DFT results

compound	symmetry	case	theory	remark	work function [eV]
Sc3Zn4Al2 (001)	C2/m	t_film = 21.8 Å	DFT (PBEsol)	-	3.88
Sr4Cu2Al3	C2/m	(110) surface, 15.5 Å film	BEEF-vdW	-	2.83
Ca4Zn3Sn (10-10)	R-3m	t_film = 7.5 Å	r²SCAN+SOC	-	3.01
Au3Ag6In2	-	(001) film, about 10 Å thick (on the ordered crystal's own axes), with Bi for the outermost Ag	mBEEF	doubtful	4.03
LaAu2	Imma	(110) surface, 5.9 Å film	hybrid DFT (HSE06)	-	3.43
LaIrGe2	-	(001) film, about 9 Å thick, with Ni for the outermost Ir	hybrid DFT (HSE06)	-	3.88
BaPtSi3	I4mm	(100) surface, 4.4 Å film	hybrid DFT (HSE06)	-	3.44
MoRhPt (110)	I4mm	t_film = 9.7 Å	DFT (r2SCAN)	-	4.83
NiAuSn4 (001)	P2_1/c	t_film = 6.6 Å	r²SCAN+rVV10	-	4.44
Au2Cu3In (10-10)	P-62m	t_film = 4.2 Å	r²SCAN+SOC	-	4.71
BaLa2Co (11-20)	P-3m1	t_film = 10.1 Å	TASK	-	2.12
SmCd2	-	(10-10)-cut slab, thickness: approx. 9 Å	DFT (r2SCAN)	-	4.10
Ba2IrO4 (100)	I4/mmm	t_film = 6.0 Å	DFT (r2SCAN)	-	3.18
Pu2TaRh9 (0001)	P-3m1	t_film = 6.8 Å	mBEEF	-	3.96
Nb2IrPd	-	(110) film, about 8 Å thick	hybrid DFT (HSE06)	-	4.07
V2Ru	Cmcm	(010) surface, 12.6 Å film	vdW-DF	-	4.22